Computed values

Calculations on MgHg4Se3Te2 in R3m with PET-OMat-S (machine-learned potential) yield a bulk elastic modulus of 38 GPa.
Calculations on Zr10AlGaPb6 in P-31m, #162 with PET-MAD-S 1.6 (machine-learned potential) yield a bulk elastic modulus of 91 GPa.
With PET-MAD-S 1.6 (machine-learned potential), we obtain for AuCu2AsSe4 in P-42m a bulk elastic modulus of 65 GPa.
With GGA-PBEsol, we obtain for PdPtTe2 in P-3m1, #164 a bulk elastic modulus of 125 GPa.